Calculated properties

Mg8Cu2In [C2/m] was studied in r2SCAN, where its ⟨V_Bader⟩(Mg) equals 9.9 Å3, its ⟨V_Bader⟩(Cu) equals 48.1 Å3 and its ⟨V_Bader⟩(In) equals 53.2 Å3.
orthorhombic CaNi2O9P2 [Pnma] was studied in r²SCAN+U, where its zz component of the Ca electric-field-gradient tensor in its principal axis system equals 2.40 ×10²¹ V/m², its EFG asymmetry (Ca) equals 0.87, its magnitude of the Ca quadrupole coupling constant equals 2.37 MHz and its highest pure quadrupole resonance frequency of calcium equals 0.466 MHz.
Within HSE06, rhombohedral PuIn2KI6 [R3] is found to have a calculated smallest direct band-gap energy Eg,dir of 2.00 eV.
monoclinic VRbP2S7 [C2] was studied in r²SCAN+rVV10, where its maximum integrated spin magnetization within an atomic sphere equals 1.69 μ_B.
Within r2SCAN, orthorhombic TmSeO3Cl [Pnma] is found to have an electron DOS effective mass of 12 m0, an effective conduction band density of states (300 K) of 9.8e+20 cm⁻³, an energy offset of the second conduction band from the first of 0.00 eV, a hole eff. mass of 3.6 m0, a hole density-of-states effective mass of 6.9 m0 and an effective density of states in the valence band at 300 K of 4.5e+20 cm⁻³.
CaZrRh4 [F-43m] was studied in r2SCAN, where its elastic constant C11 equals 252 GPa, its elastic constant C12 equals 140 GPa and its elastic constant C44 equals 91.6 GPa.
Within r²SCAN shifted to the HSE06 gap, β-Al2SrO4 [P63] is found to have a refractive index n (λ → ∞) of 1.63, an optical dielectric constant of 2.66, an index of refraction at 589 nm of 1.64, an optical birefringence (λ → ∞) of 0.008, an optical anisotropy Δn (589 nm) of 0.008 and an Abbe's number of 60. In the lab, Al2SrO4 (P21) shows a refractive index of 1.649 (at 589 nm, least principal value).
Within r2SCAN, tetragonal Pd2BaGe2 [P4/nmm] is found to have an ε2^inter(0.5 eV) of 50, an ε2^inter(0.75 eV) of 53, an ε2^inter(1 eV) of 38, an ε2^inter(1.25 eV) of 20, an ε2^inter(1.5 eV) of 23 and an ε2^inter(2 eV) of 9.7.
Within r2SCAN, tetragonal Ni2ScY [P4/mmm] is found to have a ⟨V_Bader⟩(Y) of 15.5 Å3, a ⟨V_Bader⟩(Sc) of 11.0 Å3 and a ⟨V_Bader⟩(Ni) of 21.3 Å3.
Ti3TaSn2 [Cmmm] was studied in r2SCAN, where its ε2^inter(0.5 eV) equals 49, its ε2^inter(0.75 eV) equals 39, its ε2^inter(1 eV) equals 35, its ε2^inter(1.25 eV) equals 30, its ε2^inter(1.5 eV) equals 28 and its ε2^inter(2 eV) equals 22.
rhombohedral Cr2PbRb2O8 [R-3m] was studied in r2SCAN, where its elastic constant C11 equals 63.7 GPa, its elastic constant C12 equals 33.8 GPa, its elastic constant C13 equals 28.4 GPa, its elastic constant C33 equals 80.9 GPa, its elastic constant C44 equals 18.4 GPa and its elastic constant C14 equals -0.2 GPa.
C36H20N10O10Pb2 [P-1] was studied in r²SCAN+rVV10, where its formation energy relative to the convex hull equals 303 meV atom⁻¹, its cohesive energy Ec equals 5.37 eV/atom, its crystal density equals 2.43 g/cm³ and its formation energy E_f calculated with spin–orbit coupling (SOC) equals -0.147 eV/atom.
Within r2SCAN, Ag3HfF8 [Pm-3m] is found to have a silver 4d density of states at the Fermi energy per eV per silver atom of 2.10, a hafnium 5d density of states at the Fermi energy per eV per hafnium atom of 0.042 and a fluorine 2p density of states at the Fermi energy per eV per fluorine atom of 0.25.
Within r²SCAN+rVV10 shifted to the HSE06 gap, C12H12AlCl2N [P21] is found to have a refractive index along the b axis at 589 nm of 1.78, a na(589 nm) of 1.82 and a RI (λ = 589 nm, ⊥ ab plane) of 1.90.
Within r2SCAN, LaMg2Cu2Sn2 [R-3m] is found to have a ⟨V_Bader⟩(La) of 24.1 Å3, a ⟨V_Bader⟩(Mg) of 7.5 Å3, a ⟨V_Bader⟩(Cu) of 21.1 Å3 and a ⟨V_Bader⟩(Sn) of 36.2 Å3.
hexagonal RuV3Hf2 [P63/mmc] was studied in r2SCAN, where its hafnium 5d density of states at the Fermi energy per eV per hafnium atom equals 0.34, its vanadium 3d density of states at the Fermi energy per eV per vanadium atom equals 0.77 and its ruthenium 4d density of states at the Fermi energy per eV per ruthenium atom equals 0.14.
Within r²SCAN shifted to the HSE06 gap, Li2CdSiO4 [Pnma] is found to have a direct absorption edge (α = 1 μm⁻¹) of 5.29 eV, a calculated E_onset − Eg of 0.68 eV, a direct absorption edge (α = 10 μm⁻¹) of 5.77 eV, an absorption coefficient at 589 nm from direct transitions of 0.00 per μm and a maximum theoretical PV efficiency for a 0.5-micrometer-thick absorber (direct absorption only) of 0.0 %.
Within r²SCAN+rVV10, orthorhombic ThCrBa2Te7 [Pnma] is found to have a density of states at the Fermi level of 0.094 per eV per atom.
Within r2SCAN, orthorhombic BiPt5Pd2 [Pbam] is found to have an ε2^inter(3 eV) of 14 and an ε2^inter(5 eV) of 6.3.
tetragonal PdNi2V [I4/mmm] was studied in r2SCAN, where its ε2^inter(3 eV) equals 19 and its ε2^inter(5 eV) equals 5.9.
Within r²SCAN+rVV10 shifted to the HSE06 gap, triclinic Ga2MgTeSe3 [P1] is found to have a n (λ = 589 nm, E at 47° to a) of 2.73, a n(589 nm) at 41° from the b axis of 2.75 and a refractive index (589 nm, 19° from c) of 2.79.
triclinic Cu3As2O8 [P-1] was studied in r2SCAN, where its elastic constant C45 equals -9.9 GPa, its elastic constant C46 equals 10.4 GPa and its elastic constant C56 equals -17.1 GPa.
hexagonal Mo2WSe2S4 [P-6m2] was studied in r²SCAN with spin–orbit coupling, where its band gap Eg including spin-orbit coupling (r2SCAN) equals 0.52 eV.
orthorhombic FeSrNaF6 [P212121] was studied in r²SCAN+U, where its zz component of the Na electric-field-gradient tensor in its principal axis system equals 0.68 ×10²¹ V/m², its EFG asymmetry (Na) equals 0.44, its magnitude of the Na quadrupole coupling constant equals 1.72 MHz, its highest pure quadrupole resonance frequency of sodium equals 0.888 MHz, its zz component of the Sr electric-field-gradient tensor in its principal axis system equals -2.36 ×10²¹ V/m² and its EFG asymmetry (Sr) equals 0.41.